Calculated properties

| formula | system | functional | remark | average length of the bonds undergoing the stretching vibration [Å] |
|---|---|---|---|---|
| low-cristobalite SiO<sub>2</sub>(101) (single-silanol coverage: 4.9 nm⁻²) | band of the antisymmetric C-H stretch of CH3 bonded to N (the lower in wavenumber of 2 such; 6 modes per cell) at the reacting site after the step O-H* + HfCp(NMe2)3 → O-Hf(NMe2)3* + CpH, 1.6 nm² per periodic cell | GGA-PBEsol | the product may have lower forms | 1.111 |